[SevenNet-0 (machine-learned potential)] monoclinic tantalum vanadium oxide (Ta3VO10) in Pm: volume per atom = 13.8 Å3/atom